glassy 53Ta<sub>2</sub>O<sub>5</sub>·47Nb<sub>2</sub>O<sub>5</sub> was studied in r2SCAN+rVV10 (remark: a learned potential made the glass; the cells have voids; this method failed its lab check; its conductivities tend to be low), where its thermal conductivity (Allen-Feldman, 100 K) equals 0.332 W/mK, its thermal conductivity (Allen-Feldman, 150 K) equals 0.444 W/mK, its thermal conductivity (Allen-Feldman, 200 K) equals 0.523 W/mK, its thermal conductivity (Allen-Feldman, 250 K) equals 0.580 W/mK, its thermal conductivity (Allen-Feldman, 400 K) equals 0.678 W/mK and its thermal conductivity (Allen-Feldman, 500 K) equals 0.711 W/mK. Within r2SCAN+rVV10, glassy As<sub>46</sub>Se<sub>54</sub> (remark: a learned potential made the glass; this method failed its lab check; its conductivities tend to be low) is found to have a thermal conductivity (Allen-Feldman, 100 K) of 0.140 W/mK, a thermal conductivity (Allen-Feldman, 150 K) of 0.150 W/mK, a thermal conductivity (Allen-Feldman, 200 K) of 0.154 W/mK, a thermal conductivity (Allen-Feldman, 250 K) of 0.156 W/mK, a thermal conductivity (Allen-Feldman, 400 K) of 0.159 W/mK and a thermal conductivity (Allen-Feldman, 500 K) of 0.160 W/mK. Within r2SCAN+rVV10, glassy Si<sub>0.91</sub>Sr<sub>0.09</sub>O<sub>0.588</sub>N<sub>0.882</sub> (remark: a learned potential made the glass; this method failed its lab check; its conductivities tend to be low) is found to have a thermal conductivity (Allen-Feldman, 600 K) of 1.30 W/mK. glassy Sb<sub>30</sub>Te<sub>38</sub>Se<sub>32</sub> was studied in r2SCAN+rVV10 (remark: a learned potential made the glass; this method failed its lab check; its conductivities tend to be low), where its thermal conductivity (Allen-Feldman, 100 K) equals 0.146 W/mK, its thermal conductivity (Allen-Feldman, 150 K) equals 0.153 W/mK, its thermal conductivity (Allen-Feldman, 200 K) equals 0.155 W/mK, its thermal conductivity (Allen-Feldman, 250 K) equals 0.156 W/mK, its thermal conductivity (Allen-Feldman, 400 K) equals 0.158 W/mK and its thermal conductivity (Allen-Feldman, 500 K) equals 0.158 W/mK.